Computed values

We ran r2SCAN on Sr2Pd3CuGe4 in P-4m2 and found that its phonon energy at 50% accumulation of the 77 K electrical resistivity is 7.6 meV.
We ran PBEsol + SOC on ReB2-type OsB2 and found that its phonon energy at 50% accumulation of the 77 K electrical resistivity is 16 meV.
When Cu6ZnGe in P-6m2 is calculated with r2SCAN, the phonon energy at 50% accumulation of the 77 K electrical resistivity is 14 meV.
We ran r2SCAN on Ta4WMo in P4/mmm and found that its phonon energy at 50% accumulation of the 77 K electrical resistivity is 15 meV.
When Er3Ni6Al2 in Im-3m is calculated with r2SCAN, the phonon energy at 50% accumulation of the 77 K electrical resistivity is 13 meV.
When La3Pd4Ge4 in Immm is calculated with r2SCAN, the phonon energy at 50% accumulation of the 77 K electrical resistivity is 8.6 meV.
When Ir2B3 in P63/mmc is calculated with PBEsol + SOC, the phonon energy at 50% accumulation of the 77 K electrical resistivity is 9.0 meV.
We ran r2SCAN on La3SnTe2 in Immm and found that its phonon energy at 50% accumulation of the 77 K electrical resistivity is 13 meV.